We ran ωB97M-V/SMD//B3LYP-D4 on the third transition state in the aqueous cleavage of the Si-O bond of Si(OH)3-OTi(OH)3 (a cluster model of a silicate of Ti) by acid hydrolysis with H3O⁺ (3 further explicit waters, etchant at 1 mol/L, associative path; at this point: Si-O breaks) and found that its Si–O(leaving group) Wiberg bond index is 0.24, its IAO-derived charge of the silicon center is 1.91 e and its IAO partial charge of the leaving oxygen atom is -0.65 e. When the reaction SiI* → I* + Si* on Ni/Si-terminated NiSi(010) (axes b < a < c) is calculated with harmonic transition-state theory on RPBE//rev-vdW-DF2 (remark: the saddle is mainly another motion than the bond's breaking), the log10(k$_f$/s⁻¹) at 200 °C is 8.0, the log10(k$_f$/s⁻¹) at 300 °C is 8.8, the log10(k$_f$/s⁻¹) at 400 °C is 9.4 and the log10 of the reverse reaction rate per site in s⁻¹ at unit coverages and 300 °C is 9.6. When an M-phase (P21/c) Hf$_{0.5}$Zr$_{0.5}$O$_2$ ($\bar{1}$11) film with 10 layers of metal ions and vacuum on both sides (interleaved Hf and Zr atomic planes, adsorbate-free) is calculated with r2SCAN+rVV10 (remark: not checked against measurements), the average bond length d$_{avg}$ in cation layer 7 counted from the side where the vacuum level is higher is 2.134 Å, the average bond length d$_{avg}$ in cation layer 8 counted from the side where the vacuum level is higher is 2.133 Å, the average bond length d$_{avg}$ in cation layer 9 counted from the side where the vacuum level is higher is 2.134 Å and the average bond length d$_{avg}$ in cation layer 10 counted from the side where the vacuum level is higher is 2.114 Å. We ran LDA on polar orthorhombic (Pca21) HfO2 with N on 3.12% of the anion sites and F on 3.12% of the anion sites (stress-free Hf$_{32}$O$_{60}$N$_2$F$_2$ cell, monodomain, 1 = long axis, 3 = polarization direction with fluorite as the nonpolar reference) (remark: not checked against measurements) and found that its piezoelectric modulus d$_{33}$ is -1.7 pm/V, its piezoelectric modulus d$_{31}$ is -1.5 pm/V, its piezoelectric modulus d$_{32}$ is -1.8 pm/V, its piezoelectric modulus d$_{15}$ is -1.6 pm/V, its piezoelectric modulus d$_{24}$ is 7.0 pm/V and its effective piezoelectric coefficient d33,f of a clamped film along c is -2.83 pm/V. We ran r2SCAN-D4//ωB97X-D3(BJ) on the gas-phase dissociative electron attachment e⁻ + MoO2(NEtMe) → MoO2⁻ + NEtMe (remark: not checked against measurements) and found that its 0 K thermochemical limit for the reaction is 1.82 eV. We ran PBE0-D3(BJ)//ωB97X-D3(BJ) on gaseous Sn(NEtMe)3 (name: tris(ethylmethylamido)tin) (remark: not checked against measurements; the ion is at best metastable) and found that its adiabatic ionisation potential (AIP) is 6.09 eV. We ran DD-PBE0 + transition-state theory with r2SCAN prefactors on interstitial H in amorphous In-Ga oxide (In:Ga = 1:2) (180-atom sample no. 1) (remark: a learned potential made the glass; the activation energy is too high, to judge by measurements; the highest saddle's energy is only estimated) and found that its log10 of the defect diffusion coefficient in cm²/s for charge state +1 at 100 °C is -20.8, its log10 of the defect diffusion coefficient in cm²/s for charge state +1 at 200 °C is -16.6, its log10 of the defect diffusion coefficient in cm²/s for charge state +1 at 300 °C is -13.9 and its log10 of the defect diffusion coefficient in cm²/s for charge state +1 at 400 °C is -12.0. We ran DD-r2SCAN on the Ga$_\text{In}$ defect in bixbyite In$_2$O$_3$ (on In bonded to 6 O at 2.18 Å on average, magnetization 1 μB per cell at charge +1 and 0 μB per cell at charge 0) (remark: the host itself traps this carrier about as well) and found that its (+/0) level relative to the valence band maximum is 0.77 eV and its (+/0) level's depth below the conduction band minimum is 2.75 eV.